{"formula": "wurtzite GaN", "sg": "P63mc", "case": "F on N's site next to a vacancy of Ga, charge +1, spin 1, about Cs symmetry, nucleus: Ga with 4 N at 1.93 to 1.94 Å, 1.93 Å from the atom with the most spin, mean of 2 alike", "xc": "HSE06", "remark": "the ground state is unsure; the isotropic part lacks core polarization", "gallium-69 contact hyperfine constant [MHz]": -48.8, "dipolar hyperfine coupling T(⁶⁹Ga) (A∥ = A_iso + 2T) [MHz]": 2.07}